Computed values

Compound, Case, Method, Remark, C_Q (e²qQ/h) of ¹⁷O [MHz]
amorphous form of InGaZnO4, "O atom (bonded to 3 In and 1 Ga; 3.35 Å from the defect) at interstitial H (charge -1; as a hydroxyl; nearest metals Ga at 2.5 Å, In at 2.7 Å, In at 2.9 Å, In at 2.9 Å and Zn at 3.0 Å)", LAK on r2SCAN geometries, "such values missed their lab check; a learned potential made the glass; it may ionize in a larger cell; metals trap two of the electrons, and in HSE06 such forms are almost never as stable as charge +1; includes a lasting rearrangement of the glass", 1.96